AlGa2As2Sb (space group P3m1), (11-20) facet, 6.2-Å-thick slab by PBEsol -> E_vac − E_VBM 4.99 eV
MgCdCl4 (space group C2/m), 2D form, 2-layer-thick film by PBE+D3(BJ) -> electron effective mass 0.44 mₑ
CdMgB4H16 (space group Cmm2) by PBEsol -> volume per atom 8.7 Å³/atom
TiSiO4 (space group Cmmm) by SCAN (remark: doubtful: it includes the strain energy of another functional's geometry) -> E_form -3.12 eV per atom